Formula & Symmetry & Functional & Theoretical density [g/cc] & Decomposition energy (negative if stable) [meV per atom] & Cohesive energy per atom [eV/atom] \\
\hline
Ca$_5$V$_4$O$_{15}$ & P321, No. 150 & DFT (r2SCAN) & 4.06 & 107 & 5.93 \\